{"compound": "Mg4Ir2GeSi", "space_group": "P-6m2", "method": "DFT-r2SCAN", "bulk modulus [GPa]": 114}
{"compound": "Fr2GeOS2", "space_group": "C2/m", "method": "r²SCAN+rVV10", "field gradient Vzz (Ge) [×10²¹ V/m²]": 9.83, "field gradient's asymmetry (Ge)": 0.38, "quadrupole coupling size (Ge) [MHz]": 46.6, "highest NQR line (Ge) [MHz]": 7.67, "field gradient Vzz (O) [×10²¹ V/m²]": -9.33, "field gradient's asymmetry (O)": 0.90}
{"compound": "RaCa2As2", "space_group": "P-3m1", "method": "r²SCAN+rVV10 shifted to the HSE06 gap", "refractive index at 589 nm (across c)": 2.99, "refractive index at 589 nm (along c)": 2.95}
{"compound": "K3MoO4", "space_group": "Pmn2_1", "method": "DFT-HSE06", "calculated band gap [eV]": 1.5}
{"compound": "SrSn2Sb", "space_group": "P4/mmm", "method": "r²SCAN+rVV10", "nearest neighbours (Sn–Sn) [Å]": 3.34, "nearest neighbours (Sr–Sb) [Å]": 3.34}
{"compound": "Rb3K3Bi2", "space_group": "P3m1", "method": "r²SCAN+rVV10", "distance to the next valence band [eV]": 0.01}
{"compound": "fluorite-type ErH2", "method": "DFT-r2SCAN", "states at the Fermi level per eV per atom of its element (Er 5d)": 0.54, "states at the Fermi level per eV per atom of its element (H 1s)": 0.005}
{"compound": "4H-SnSe2", "space_group": "P6_3mc", "system": "119Sn Mössbauer spectroscopy", "method": "r²SCAN+rVV10", "isomer shift against CaSnO3 or SnO2 (Sn) [mm/s]": 1.36, "quadrupole splitting (Sn) [mm/s]": 0.00, "field gradient Vzz (Sn) [×10²¹ V/m²]": 0.017, "field gradient's asymmetry (Sn)": 0.00}
{"compound": "NbV2Pt", "space_group": "P4_2/mmc", "method": "DFT-r2SCAN", "largest spin moment within a sphere [μB]": 1.13, "best other order less best altermagnet [meV per magnetic atom]": -61}
{"compound": "CaIrSi2", "space_group": "Cmcm", "method": "DFT-r2SCAN", "plasma frequency [eV]": 5.28, "rms Fermi velocity [×10⁵ m/s]": 7.05, "resistivity times mean free path [×10⁻¹⁶ Ω m²]": 13.0, "lowest plasma frequency [eV]": 3.78, "highest plasma frequency [eV]": 6.46, "resistivity times mean free path along best axis [×10⁻¹⁶ Ω m²]": 8.59}
{"compound": "Ti6VBi", "space_group": "Amm2", "method": "DFT-r2SCAN", "quadrupole coupling size (Bi) [MHz]": 42.8, "highest NQR line (Bi) [MHz]": 6.95}
{"compound": "SrZnPoO", "space_group": "P6_3mc", "method": "r²SCAN shifted to the HSE06 gap + SOC", "calculated onset above band gap [eV]": 0.09, "onset of direct absorption at 10 per μm [eV]": 3.07, "direct absorption at 589 nm [per μm]": 6.5, "efficiency of an ideal solar cell 0.5 μm thick by direct absorption [%]": 27.0}